compound, symmetry, system, method, remark, result
MoGe2, -, "(001) film, about 12 Å thick, with Si for the outermost Ge", PBEsol, -, density of states within about 0.2 eV of the Fermi level 0.530 states/eV per atom
MgS2, R-3m, "(11-20) surface, 15.9 Å film", PBE, -, electron affinity 4.17 eV
lithium bismuth niobium oxide (Li₂BiNbO₆), R3̄, "point defect Zr(Nb), sublattice concentration 1/4", PBE, -, lattice constant a 5.292 Å; lattice constant c 14.54 Å; mean distance from the doped site to its 6 nearest neighbours 2.089 Å; change in volume per atom 1.376 %
tantalum niobium phosphide (TaNbP₂), Imm2, "(100) surface plane, 9.9 Å thick layer", r2SCAN, -, surface energy 2.86 J/m²
AgAlSSe, Cc, -, LDA, -, energy of formation -0.73 eV per atom
In4GaSb3P2, Imm2, -, PET-OMAD-S (machine-learned potential), -, shear modulus (Hill average) 23.18 GPa; Young's modulus (Hill average) 60.29 GPa; highest zone-centre vibration of the computed cell 326.4 cm⁻¹; energy of mixing from In4GaP5 and In4GaSb5 in the Imm2 structure 20.03 meV/atom
MoB₂ (molybdenum diboride), P6₃/mmc, "neutral point defect Vac(B) (site 3 of 3), B-rich limit, 48-atom supercell", rev-vdW-DF2, doubtful: it includes the strain energy of another functional's geometry, defect formation energy 0.63 eV
Zn₃CdSe₂S₂, Pm, -, PBEsol, -, mean electron mass 0.12 electron masses
β-indium(II) selenide, -, "nanosheet, 1-layer slab", r2SCAN+D3(BJ)-ATM+SOC, -, energy of formation -0.62 eV per atom
Li₃AsO₄ (lithium orthoarsenate), Pmn2₁, "neutral point defect Vac(O) (site 1 of 3), 32-atom supercell, elemental reference states", MACE-MPA-0+D3(BJ) (machine-learned potential), -, defect formation energy 3.62 eV
AlNbO₄ (aluminum orthoniobate), Cmmm, "(010) surface plane, 13.2 Å thick layer", r2SCAN, doubtful: it includes the strain energy of another functional's geometry, surface energy 0.54 J/m²
spinel zinc gallium oxide, Fd3̄m, "neutral point defect Vac(Ga), 28-atom supercell", WC, -, net spin moment of the cell 3 μB; largest spin moment on one atom 0.457 μB
GeSSe, P3̄m1, -, r2SCAN+D3(BJ), -, density of states within about 0.4 eV of the Fermi level 0.151 states/eV per atom
Mg₂H₂O₃, P3̄m1, "point defect N(O) (6-fold site), sublattice concentration 1/12", r2SCAN+D4, -, net spin moment of the cell 1 μB; largest spin moment on one atom 0.566 μB
tantalum nickel silicide (Ta₃NiSi₄), Pm, -, AM05, -, density of states within about 0.4 eV of the Fermi level 0.434 states/eV per atom
Al₄CoRu₃ intermetallic, Im3̄m, -, r2SCAN, -, elastic Debye temperature 558.3 K